Within PBE0-D3(BJ)//ωB97X-D3(BJ), the gas-phase dissociation AlMe2(NEt2) → AlMe2 + NEt2 (remark: not checked against measurements) is found to have a bond dissociation energy at 0 K of 3.80 eV.

Within r2SCAN-D4//ωB97X-D3(BJ), the gas-phase dissociation GaMe(OEt) → Ga(OEt) + CH3 (remark: not checked against measurements) is found to have a bond dissociation energy at 0 K of 0.91 eV.

Within CCSD(T)//ωB97X-D3(BJ), the gas-phase dissociation SnMe2Br → SnMeBr + CH3 (remark: not checked against measurements) is found to have a bond dissociation energy at 0 K of 1.34 eV.

Within CCSD(T)//ωB97X-D3(BJ), cleavage of the Ta(OH)<sub>3</sub>–OH bond in gas-phase Ta(OH)<sub>4</sub> (remark: not checked against measurements) is found to have a bond dissociation energy at 0 K of 4.32 eV.

Within B2GP-PLYP-D3(BJ)//ωB97X-D3(BJ), the gas-phase dissociation HfMe(NMe2)2 → HfMe(NMe2) + NMe2 (remark: not checked against measurements; the spin-orbit correction may lower a closed shell slightly too much) is found to have a bond dissociation energy at 0 K of 3.91 eV.

Within PBE0-D3(BJ)//ωB97X-D3(BJ), the gas-phase dissociation InMeBr → InMe + Br (remark: not checked against measurements) is found to have a bond dissociation energy at 0 K of 2.36 eV.

Within PBE0-D3(BJ)//ωB97X-D3(BJ), the gas-phase dissociation 4-MeOC6H4NH2 → C7H7O (SMILES COc1cc[c]cc1) + NH2 (parent molecule: 4-methoxyaniline) (remark: not checked against measurements) is found to have a bond dissociation energy at 0 K of 4.39 eV.

Within PBE0-D3(BJ)//ωB97X-D3(BJ), RhCl<sub>2</sub> → RhCl + Cl (gas phase) (remark: not checked against measurements) is found to have a bond dissociation energy at 0 K of 3.22 eV.

the gas-phase dissociation CuCp(CO) → CuCp + CO was studied in B2GP-PLYP-D3(BJ)//ωB97X-D3(BJ) (remark: not checked against measurements), where its bond dissociation energy at 0 K equals 2.19 eV.

the gas-phase dissociation GaCl3(NHMe2) → GaCl3 + HNMe2 was studied in r2SCAN-D4//ωB97X-D3(BJ) (remark: not checked against measurements), where its bond dissociation energy at 0 K equals 1.62 eV.

cleavage of the Re(OH)<sub>3</sub>–OH bond in gas-phase Re(OH)<sub>4</sub> was studied in CCSD(T)//ωB97X-D3(BJ) (remark: not checked against measurements), where its bond dissociation energy at 0 K equals 3.45 eV.

the gas-phase dissociation GaCl(NEtMe) → GaCl + NEtMe was studied in ωB97M-V//ωB97X-D3(BJ) (remark: not checked against measurements), where its bond dissociation energy at 0 K equals 0.72 eV.

Within r2SCAN-D4//ωB97X-D3(BJ), cleavage of the In(NH<sub>2</sub>)–NH<sub>2</sub> bond in gas-phase In(NH<sub>2</sub>)<sub>2</sub> (remark: not checked against measurements) is found to have a bond dissociation energy at 0 K of 1.25 eV.

Within ωB97M-V//ωB97X-D3(BJ), the gas-phase dissociation InMe2(vinyl) → InMe(vinyl) + CH3 (remark: not checked against measurements) is found to have a bond dissociation energy at 0 K of 2.76 eV.

the gas-phase dissociation Hmmp → (CH3)2COH + CH2OMe (parent molecule: 1-methoxy-2-methyl-2-propanol) was studied in r2SCAN-D4//ωB97X-D3(BJ) (remark: not checked against measurements), where its bond dissociation energy at 0 K equals 3.13 eV.

the gas-phase dissociation GeMe(SiH3) → Ge(SiH3) + CH3 was studied in CCSD(T)//ωB97X-D3(BJ) (remark: not checked against measurements), where its bond dissociation energy at 0 K equals 2.65 eV.